When V_O near the orthorhombic HfO2(100)/amorphous SiO2 interface (1.8 Å into the orthorhombic HfO2 from interface 2, at a site bonded to 3 Hf) is calculated with HSE (remark: one site in one model; this method missed its lab check), the isotropic Hf-177 hyperfine coupling of the atom with the most spin (charge state -1) is 4.5 MHz.